DFT results

With transition-state theory on optB88-vdW//r2SCAN+rVV10, we obtain for the reaction HfCp(NMe2)3 → C11H22HfN3* + H* (by C-H scission; HfCp(NMe2)3 = (cyclopentadienyl)tris(dimethylamido)hafnium) at a full inhibitor layer of butanal (bound by butanal → C4H7O* + ½ H2; 3.8 per nm²), less one molecule per cell, on clean Ru(0001) surface (10 Pa gas pressure, 1.57 nm² cell) (remark: not checked against measurements; with estimated vibrations) an Arrhenius activation energy at 250 °C, relative to the adsorbed state of 0.43 eV, a decadic logarithm of the rate coefficient in s⁻¹ for reaction out of the adsorbed state at 250 °C of 4.2, a common logarithm of the rate coefficient for the reverse process (per second) at 250 °C of 9.5 and a decadic logarithm of the reaction probability per incident molecule at 250 °C of -5.0.
With ωB97M-V/SMD//B3LYP-D4, we obtain for the first transition state in the aqueous cleavage of the Si-O bond of Si(OH)3-OB(OH)3⁻ (a cluster model of borosilicate glass) by water (3 further explicit waters, in pure water, associative path; at this point: Si-O forms and H transfer) a Wiberg bond order between the central Si and the leaving O of 0.71, a q_IAO(central Si) of 1.86 e, an IAO charge on the leaving O of -0.92 e and a Wiberg bond order (WBO) of the forming silicon–oxygen bond of 0.43.
Calculations on a two-quintuple-layer α-In2Se3 slab with stacking sequence AbBcA-BaCcB and both tetrahedral sides turned away from the van der Waals gap (compressive normal stress of 8 GPa across the layers, letters run bottom to top, capital letters denote anions) with rev-vdW-DF2 (remark: not checked against measurements; rough, as the gap is nearly or fully closed; a layer's own planes slip at some shifts, so it may keep its form only by symmetry; the stacking is a saddle in r2SCAN+rVV10 once the layers' own planes may shear) yield a valence band edge E_v relative to the vacuum above the top surface of -4.709 eV and a conduction band minimum relative to the top vacuum level of -4.721 eV.
With transition-state theory on optB88-vdW//r2SCAN+rVV10, we obtain for the reaction MoF6 → MoF5* + F* at a full inhibitor layer of (dimethylamino)trimethylsilane (bound by SiMe3(NMe2) + H* → SiC3H9* + C2H7N; 2.8 per nm²) on OH-terminated amorphous SiO2 (4.1 OH nm⁻²) (10 Pa gas pressure, 1.45 nm² cell) (remark: not checked against measurements; from a constrained structure, not a true saddle; includes a rearrangement of the surface; one patch of a glass that a learned potential made; the product can fall back, so it assumes a further step that takes 1 s; the slab has a lower form; with estimated vibrations) a log10 of net reaction events per site per second at 250 °C, disregarding competing reactions of -15.7, a log10 of net reaction events per site per second at 400 °C, disregarding competing reactions of -14.9 and a log10 of net reaction events per site per second at 550 °C, disregarding competing reactions of -14.4.
With ωB97M-V//ωB97X-D3(BJ), we obtain for the gas-phase dissociative electron attachment e⁻ + ZnMe(SiMe3) → ZnMe + SiMe3⁻ (remark: not checked against measurements) a thermochemical threshold at 0 K of 2.04 eV.
Calculations on the reaction cyclo[C(CCH3)CCHCHCH]* → cyclo[CCCHCHCH]* + CH3C* on Si-terminated CoSi2(111) with optB88-vdW//rev-vdW-DF2 (remark: not checked against measurements) yield a ΔE_rxn (species adsorbed separately) of 0.83 eV.
With scalar-relativistic r2SCAN, we obtain for a free pair of neutral helium and cesium atoms (interaction energy as a fraction of the bare internuclear repulsion, lowest state identified) (remark: not checked against measurements) a screening function at an interatomic distance of 1.4 Å of 0.00841, a screening function at an interatomic distance of 1.5 Å of 0.00663, a screening function at an interatomic distance of 1.6 Å of 0.00519, a screening function at an interatomic distance of 1.8 Å of 0.00308, a screening function at an interatomic distance of 2 Å of 0.00179 and a screening function at an interatomic distance of 2.2 Å of 0.00104.
With ωB97M-V/SMD//B3LYP-D4 with 12 explicit outer waters plus a DLPNO-CCSD(T) correction found without them, we obtain for the dissociation of [GeF4(OH)(H2O)]⁻ into [GeF4(OH)2]²⁻ and H⁺ in water (remark: the same calculation in ωB97M-V/SMD missed its lab check; the method's mean absolute error on like measurements is 1.9 log units) a pKa (25 °C) of 6.6.
Calculations on the gas-phase reaction Co(Me-amd)2 → Co(Me-amd)(CH3) + CH3NCNCH3 (Me-amd: N,N'-dimethylacetamidinate) with ωB97M-V//PBE0-D3(BJ) (remark: this method missed its lab check on main-group barriers; a ground state's spin is unsure; a bond opens before this saddle, over an unknown barrier) yield an activation enthalpy at 298 K (one step) of 238.7 kJ/mol.
Calculations on an O atom (neighbours Zn at 2.00 Å (which has 4 O), In at 2.07 Å (5 O), In at 2.18 Å (6 O), In at 2.20 Å (4 O); 2.6 Å from the defect) at an O vacancy (charge +1; the missing O was bonded to 2 In and 2 Zn; nearest metals Zn at 2.0 Å, In at 2.1 Å, In at 2.4 Å, Zn at 2.8 Å and In at 3.4 Å) in amorphous InGaZnO_x (In/Ga/Zn molar ratio 2/1/3) with DFT (r2SCAN) (remark: a learned potential made the glass; it may ionize in a larger cell; this form is never the stable one in HSE06) yield a N_s↑ − N_s↓ in the atom's PAW sphere of 0.007 electrons and an atomic p spin population (PAW sphere) of 0.043 electrons.
With one-shot HSE06 on r2SCAN+rVV10 orbitals and geometries, we obtain for an unsupported (100) nanosheet of 8 cation layers taken from cubic rock-salt AlN (Fm-3m) (uncovered surfaces) (remark: not checked against measurements) a specific surface energy (mean of both faces) of 1.49 J m⁻², a relative energy (bulk P63mc wurtzite taken as zero) of 502.9 meV per cation and an energy of the crystal that it was cut from relative to the bulk wurtzite (P63mc) phase of 314.4 meV per cation.
With r2SCAN+rVV10, we obtain for a (001)-oriented SrIrO3/P4mm-PbTiO3/SrIrO3 heterostructure with IrO2-terminated electrodes under short-circuit boundary conditions (17 cation planes thick, ending in PbO, cubic perovskite SrIrO3 strained to fit the film, abrupt single-domain model, planes counted from the interface that the polarization points away from) (remark: not checked against measurements) a PDOS of cation plane 1 at the Fermi level of 0.063 per eV per cation, a PDOS of cation plane 2 at the Fermi level of 0.0074 per eV per cation, a PDOS of cation plane 3 at the Fermi level of 0.0023 per eV per cation, a PDOS of cation plane 4 at the Fermi level of 0.00049 per eV per cation, a PDOS of cation plane 5 at the Fermi level of 5.3e-05 per eV per cation and a PDOS of cation plane 6 at the Fermi level of 1.3e-05 per eV per cation.
With r2SCAN+rVV10//rev-vdW-DF2, we obtain for C2H5(ads) → CH3(ads) + CH2(ads) on NiSi2(111) with Si termination (remark: the same calculation in rev-vdW-DF2 missed its lab check) a forward activation barrier from the adsorbed reactant of 2.78 eV.
With HSE06 on r2SCAN+rVV10 geometries, we obtain for anatase-type TiO2 with Ti-site co-doping by 2 In and 1 Mo per 8 formula units (lowest-energy configuration found, zero stress) (remark: the same calculation in r2SCAN+rVV10 missed its lab check; these methods wrongly put other TiO2 phases below rutile) a total-energy difference (this phase minus rutile) of -4.1 meV per formula unit.
With RPBE, we obtain for an Y_Al center in L12 scandium trialuminide (remark: not checked against measurements) an Ω_rel of 21.4 Å3, a lowest (most negative or least positive) strain derivative of the formation energy among defect orientations, (001) biaxial tension of -182 meV/%, an upper bound over defect orientations of the formation energy change per unit tensile biaxial strain in the (001) plane of -169 meV/%, a dE_f/dε for uniaxial stress ∥ [100] (ε > 0 in tension, min. over orientations) of -75 meV/% and a highest slope of formation energy vs. tensile strain among defect orientations, uniaxial stress along [100] of -65 meV/%.
Calculations on the gas-phase dissociation MeCp → C6H6 (SMILES CC1=CC=C[C]1) + H (parent molecule: methylcyclopentadienyl radical) with r2SCAN-D4//ωB97X-D3(BJ) (remark: not checked against measurements) yield a bond cleavage energy at 0 K of 4.69 eV.
With a collision-limit estimate on PBE0-D3(BJ), we obtain for the gas-phase reaction [Pb(NEt2)2]2 → 2 Pb(NEt2)2 (remark: not checked against measurements) a log10(k∞,max/s⁻¹) at 200 °C of 5.9, a log10(k∞,max/s⁻¹) at 300 °C of 8.5 and a log10(k∞,max/s⁻¹) at 400 °C of 10.3.
With B2GP-PLYP-D3(BJ)//ωB97X-D3(BJ), we obtain for the gas-phase dissociation WO(OMe) → W(OMe) + O (remark: not checked against measurements; a ground state's spin is unsure) a bond cleavage energy at 0 K of 7.84 eV.
With r2SCAN+rVV10, we obtain for an unsupported 8-cation-layer (101) slab cleaved from ferroelectric o-Hf0.5Zr0.5O2 (Pca21) (c is the polar axis, cation planes alternate between Hf and Zr, in-plane strain +1.5% (biaxial), nothing adsorbed) (remark: not checked against measurements; it may have no barrier to the lower form; only metastable) an effective CN in cation plane 1, counted from the surface toward which the polarization points of 5.0, an effective CN in cation plane 2, counted from the surface toward which the polarization points of 6.6, an effective CN in cation plane 3, counted from the surface toward which the polarization points of 6.6, an effective CN in cation plane 4, counted from the surface toward which the polarization points of 6.5, an effective CN in cation plane 5, counted from the surface toward which the polarization points of 6.4 and an effective CN in cation plane 6, counted from the surface toward which the polarization points of 6.4.
Calculations on H adatom on Mo(110) precovered with 1.7 (CH3)3CN per nm² (A = 1.75 nm²) with rev-vdW-DF2 yield a closest H(ads)–Mo(surf) contact of 1.96 Å.
Calculations on the gas-phase ion-pair formation e⁻ + HfF4(PMe3) → HfF3(PMe3)⁺ + F⁻ + e⁻ with B2GP-PLYP-D3(BJ)//ωB97X-D3(BJ) (remark: not checked against measurements) yield a thermochemical threshold at 0 K of 8.87 eV.
With r2SCAN+rVV10, we obtain for the reaction Si-O + HCl → Si-Cl + H-O of one molecule with one Si-O bond in fluorine-doped silicate glass (SiOF) with 7 at% F (Si36F8O68 supercell) (at one 1.62 Å bond picked for a low product, with the attacked Si bonded to 1 F and 3 O, and the leaving O to 2 Si at an angle of 135° to the bond, with the molecule beside it, before it reacts) (remark: the glass is a bond-switching model) a net charge on the attacked Si by Bader partitioning of 3.28 e, a partial charge (Bader) on the leaving O of -1.63 e, a Bader charge of the molecule-derived Cl of -0.30 e and a QTAIM charge of the transferred H atom of 0.32 e.
Calculations on the second transition state of water attack on the SiO2 model cluster Si(OH)F2-OSiH3 in aqueous solution (Si–O cleavage pathway) (3 further explicit waters, in pure water, associative path; at this point: H transfer) with ωB97M-V/SMD//B3LYP-D4 yield a Wiberg bond order between the central Si and the leaving O of 0.69, a q_IAO(central Si) of 1.96 e and an IAO charge on the leaving O of -1.02 e.
Calculations on a Ti atom (in C9H21O3Ti; bonded to 3 O, and to 3 O of the surface) of the adsorbed product of the step O-H* + Ti(OiPr)4 → O-Ti(OiPr)3* + iPrOH on surface-hydroxylated (0001) α-Al2O3 (areal density of bridging OH = 15.3 nm⁻²) (θ = 0.73 nm⁻²) with r2SCAN ΔSCF on r2SCAN+rVV10 geometries (remark: not checked against measurements; the product may have lower forms; less sure for a transition metal in a compound) yield a core-level Ti 2p3/2 binding-energy shift (relative to Ti bonded to 4 O in gaseous Ti(OiPr)4) of -0.97 eV, an initial-state part of the Ti 2p3/2 shift (relative to Ti bonded to 4 O in gaseous Ti(OiPr)4) of 0.10 eV and a final-state (screening) part of the Ti 2p3/2 shift (relative to Ti bonded to 4 O in gaseous Ti(OiPr)4) of -1.07 eV.